According to HSE06, a C_Si center in α-quartz O2Si (charge -1, spin 1/2, about C1 symmetry, nucleus: O with 2 Si at 1.60 to 1.61 Å, 3.78 Å from the atom with the most spin) (remark: this charge is never the stable one) has a ¹⁷O A_iso of -7.84 MHz, a ¹⁷O dipolar hyperfine coupling T (A∥ = a_iso + 2T) of -0.61 MHz, a nuclear quadrupole coupling constant of ¹⁷O of -5.83 MHz, an asymmetry of the EFG tensor of 0.03, an atomic spin population (Voronoi partitioning) of 0.004 electrons and a Ns↑ − Ns↓ in the atom's PAW sphere of 0.001 electrons.
According to DD-PBE0 on HSE06 geometries, a Nb_i center in Si (charge +1, spin 1, about C3v symmetry, nucleus: Si with 4 Si at 2.35 to 2.44 Å and 1 Nb at 2.75 Å, 2.75 Å from the atom with the most spin, mean of 3 alike) (remark: sensitive to the k-mesh) has an atomic spin population (Voronoi partitioning) of 0.114 electrons.
According to HSE06, a Te_C center in diamond (C) (-1 charge state, spin 1/2, Te relaxed off-center) (remark: from a small supercell, whose images affect the defect strongly) has a Te–C distance (5th to 6th nearest C among the neighbors of Te and of its initial site) of 2.14 Å, a Te–C stretching force constant for the 5th to 6th nearest C among the neighbors of Te and of its initial site of 9.3 eV/Å², a d(Te–C) for the 7th closest C atom among the neighbours of Te and of its initial site of 2.26 Å and a stretching constant k(Te–C) for the 7th nearest C among atoms neighboring Te or its starting site of 11.3 eV/Å².
According to r²SCAN, atomic oxygen adsorbed on L12-structured Al3Li(111) at one atom per cell (surface unit cell of area 111 Å²) has a mean Al-O bond length at the interface with the substrate, added-atom bonds only of 1.77 Å and a mean Li-O bond length at the interface with the substrate, added-atom bonds only of 1.82 Å.
According to HSE06 on r²SCAN+rVV10 geometries, ZrO2 (polar orthorhombic, No. 29) doped with Y and Ta on 6.25% and 6.25% of the cation sites respectively (film orientation (001), biaxial strain 0%, one Zr28Y2Ta2O64 SQS, switching path: uniform, polar ↔ spacer layer swap) (remark: not checked against measurements) has an energy barrier for polarization reversal of 34.6 meV per formula unit.
At the PBEsol (partly with r²SCAN force constants) + T-matrix and Boltzmann transport level, a W_Ga center in GaP (defects of charge -1, ignoring scattering from mobile carriers) (remark: the same calculation in r2SCAN missed its lab check on dopants that give free carriers; the defect's scattering is probably a little low; from a small supercell, whose images affect the defect strongly) shows a κL at 300 K with 1 × 10¹⁷ defects/cm³ of 96.4 W m-1 K-1, a phonon thermal conductivity at 300 K and a defect density of 1 × 10¹⁸ cm⁻³ of 92.1 W m-1 K-1, a phononic thermal conductivity at 300 K with 1 × 10¹⁹ defects per cubic centimetre of 70.9 W m-1 K-1, a lattice thermal conductivity κL (300 K, 1e20 defects/cm³) of 36.7 W m-1 K-1 and a κL at 300 K with 1 × 10²¹ defects/cm³ of 14.2 W m-1 K-1.
At the harmonic transition-state theory on optB88-vdW//rev-vdW-DF2 level, the reaction Cu(cod)* → Cu* + cod* on Al-terminated θ-CuAl2(001) (cod: 1,5-cyclooctadiene) (remark: the same calculation in rev-vdW-DF2 missed its lab check on barriers; the surface itself rearranges; the saddle has no imaginary mode on a rigid slab) shows a log10 kb (s⁻¹ per site, unit coverages) at 300 °C of 8.1.
According to RPBE//r²SCAN+rVV10, the reaction Ru* + 3 Hhfac(g) → Ru(hfac)3(g) + 1.5 H2(g) at the added Ru atom (originally bonded to 3 Ru) on Ru(0001) with an adatom (surface area of 1.57 nm² per cell) (remark: not checked against measurements; its electronic state is in doubt) has an overall energy of reaction per atom etched of -0.31 eV.
At the r²SCAN level, the B_C-Va_C complex in 4H-CSi (4H structure, charge state +1, at the carbon site coordinated by 4 silicon atoms at 1.89 Å) (remark: such values missed their lab check) shows a ΔEB(C 1s) relative to the perfect crystal (initial state, mean of 2 atoms 2.7 Å from the defect centre) of 0.58 eV, a ΔEB(C 1s) relative to the perfect crystal (initial state, mean of 2 atoms 3.4 Å from the defect centre) of 0.73 eV, a ΔEB(C 1s) relative to the perfect crystal (initial state, mean of 2 atoms 4.0 Å from the defect centre) of 0.68 eV, a C 1s XPS binding energy shift from the pristine host (initial-state approximation, one atom 4.1 Å away from the defect center) of 0.69 eV and a C 1s XPS binding energy shift from the pristine host (initial-state approximation, one atom 4.6 Å away from the defect center) of 0.63 eV.
According to HISS, substitutional N at the O site in a-InGaZnO with In:Ga:Zn = 5:1:6 (remark: a learned potential made the glass; not checked against measurements, and a related check on crystals missed) has a std. dev. of ΔEr among sites (O vacancy filling, reactant ½N2, charge state 0 to -1, Fermi level at the CB minimum) of 0.47 eV and a std. dev. of ΔEr among sites (O vacancy filling, reactant ½N2, charge state +2 to -1, Fermi level at the CB minimum) of 0.78 eV.
At the HSE06 on r²SCAN geometries level, a Ga atom (neighbours O at 1.80, 1.81, 1.87 and 1.91 Å; nearest metal Zn at 2.81 Å; 4.84 Å from the defect) at an O vacancy holding one H (charge 0; as H on metal; the missing O was bonded to 1 In, 1 Ga and 1 Zn; nearest metals Zn at 2.1 Å, Ga at 2.2 Å, In at 2.3 Å, Zn at 2.8 Å and In at 3.0 Å) in amorphous InGaZnO4 with a low mass density of 5.24 g cm⁻³ (remark: not checked against measurements; a learned potential made the glass; this method's Ga and In couplings were 30 to 70% too small in two measured radicals; the isotropic part lacks core polarization; this form is never the stable one in HSE06) shows an a_iso for ⁶⁹Ga of 51.2 MHz, a smallest-magnitude principal value of the ⁶⁹Ga hyperfine tensor of 47.9 MHz, a principal ⁶⁹Ga hyperfine coupling constant of intermediate magnitude of 48.3 MHz and a largest-magnitude principal value of the ⁶⁹Ga hyperfine tensor of 57.4 MHz.
At the r²SCAN-D4//PBE0-D3(BJ) level, the gas-phase reaction Rh(C5Me5)(chd) + NH3 → Rh(NH2)(chd) + C5Me5H (chd: 1,3-cyclohexadiene) (remark: not checked against measurements) shows a reaction enthalpy change, ΔH_rxn (298 K) of 195.4 kJ mol⁻¹.
According to HSE06, substrate-free 1L-GaS with one adsorbed Ni atom has a most stable charge state for EF at midgap of 0.00 e, a q_max (stable charge states) of 1 e and a lower end of the range of stable charges of -1 e.
At the optB88-vdW//r²SCAN+rVV10 level, the reaction O-[C3H9Si]* + Hf(NMe2)4 → O-Hf(NMe2)3* + [C3H9Si]NMe2 (Hf(NMe2)4 = tetrakis(dimethylamido)hafnium) at a full inhibitor layer of (dimethylamino)trimethylsilane (bound by SiMe3(NMe2) + H* → SiC3H9* + C2H7N; 2.5 per nm²), less one molecule per cell, on amorphous HfO2 surface with an OH density of 6.7 nm⁻² (A = 1.19 nm² per cell) (remark: not checked against measurements; one patch of a glass that a learned potential made; other bonds change too) shows a reaction energy before product desorption, relative to the separated reactants of -1.92 eV and a net reaction energy with reactants and products at infinite separation of -0.66 eV.
According to binary-encounter-Bethe (BEB) theory on Hartree-Fock orbitals with an ωB97M-V threshold, gaseous SiMe2(NEt2) (name: (diethylamido)dimethylsilicon) (remark: not checked against measurements) has a total cross section for ionization by electron impact at 50 eV of 20.9 Å², a total cross section for ionization by electron impact at 70 eV of 22.1 Å², a total cross section for ionization by electron impact at 100 eV of 21.4 Å², a total cross section for ionization by electron impact at 200 eV of 16.8 Å², a total cross section for ionization by electron impact at 500 eV of 9.73 Å² and a total cross section for ionization by electron impact at 1000 eV of 5.87 Å².
According to ωB97M-V//ωB97X-D3(BJ), the gas-phase EI fragmentation pathway WCl(OH) + e⁻ → [WCl]⁺ + OH + 2e⁻ (remark: not checked against measurements; a ground state's spin is unsure) has a thermochemical reaction threshold ΔE(0 K) of 13.20 eV.
According to r²SCAN + transition-state theory with r²SCAN vibrations, TiSi (space group Pnma) (0.2 at.% excess Si) (remark: this method missed its lab check on diffusion in compounds; leaves out a mechanism that could be faster; a lower path may exist) has an activation energy for net-transport (not tracer) diffusion of Si along the b axis at 300 °C of 2.67 eV, a log10 of the mass-transport (non-tracer) diffusion coefficient of Si along the b axis in cm²/s at 100 °C of -41.7, a log10 of the mass-transport (non-tracer) diffusion coefficient of Si along the b axis in cm²/s at 300 °C of -29.1, a log10 of the mass-transport (non-tracer) diffusion coefficient of Si along the b axis in cm²/s at 400 °C of -25.6, a pre-exponential factor of the net-transport (non-tracer) diffusion coefficient of Si along the b axis of 2e-06 cm²/s and an activation volume for net-transport (non-tracer) diffusion of Si along the b axis of 1.14 atomic volumes.
According to r²SCAN, Ge3PtSr (space group No. 107) (structure optimized with r2SCAN) has a ballistic conductance per unit area across the (001) plane of 0.364 ×10¹⁵ S/m², a ballistic conductance per unit area across the (100) plane of 0.446 ×10¹⁵ S/m², a ballistic conductance per unit area across the (110) plane of 0.441 ×10¹⁵ S/m², a ballistic conductance per unit area across the (101) plane of 0.441 ×10¹⁵ S/m² and a ballistic conductance per unit area across the (111) plane of 0.438 ×10¹⁵ S/m².
At the CCSD(T)//ωB97X-D3(BJ) level, F atom loss from gaseous CF3CH2CH3 to form CH3CH2CF2 (parent molecule: 1,1,1-trifluoropropane) (remark: not checked against measurements) shows a D_0 of 5.46 eV.
At the PBEsol ΔSCF on r²SCAN+rVV10 geometries level, a Ru atom (in C5H5Ru; bonded to 5 C, and to 4 Pt of the surface) of the adsorbed product of the step RuCp2 → Ru(C5H5)* + C5H5* on bare Pt(111) slab (adsorbed at a surface density of 0.94 × 10¹⁴ per cm²) (remark: its lab check passed, but had no case like this; the program warned about the relaxation's electronic state; its calibration, in a metal, may not carry over; the product may have lower forms; less sure for a transition metal in a compound) shows an EB(Ru 3d5/2) (EF = 0, calibrated to one experimental line) of 279.65 eV.
According to B2GP-PLYP-D3(BJ)//ωB97X-D3(BJ), the gas-phase ion-pair formation e⁻ + GaMe2(CH2SiMe3) → GaMe(CH2SiMe3)⁺ + CH3⁻ + e⁻ (remark: not checked against measurements) has a thermochemical reaction threshold ΔE(0 K) of 8.80 eV.
According to r²SCAN+rVV10, w-GaN:Y with Y at 33.3% of cation sites ((0001) film, -2% biaxial strain, one Ga32Y16N48 SQS, single-domain) (remark: not checked against measurements) has a 33 component of the piezoelectric stress tensor e of 1.32 C/m², a 31 component of the piezoelectric stress tensor e of -0.80 C/m², a 15 component of the piezoelectric stress tensor e of -0.59 C/m² and an e31,f piezoelectric coefficient of a substrate-clamped film of -1.48 C/m².
According to r²SCAN+rVV10, the reaction Si-Si + HF → Si-F + H-Si of one molecule with one Si-Si bond in SiOₓ (amorphous, x = 1.5, cell formula Si44O66) (at one 2.37 Å bond picked for a low product, with the attacked Si bonded to 3 O and 1 Si, and the leaving Si to 2 O and 2 Si at angles of 99°, 109° and 117° to the bond) (remark: the glass is a bond-switching model; other bonds change too) has a change in zero-point energy from the isolated gas molecule and empty glass to the transition state of -0.04 eV.
At the a collision-limit estimate on CCSD(T)//PBE0-D3(BJ) level, the gas-phase reaction Ru(CO)4(CNMe) → Ru(CO)3(CNMe) + CO (CNMe: methyl isocyanide) (remark: not checked against measurements) shows a log10 of the upper-bound first-order rate constant (s⁻¹) in the high-pressure limit at 200 °C of 4.9, a log10 of the upper-bound first-order rate constant (s⁻¹) in the high-pressure limit at 300 °C of 7.3 and a log10 of the upper-bound first-order rate constant (s⁻¹) in the high-pressure limit at 400 °C of 8.9.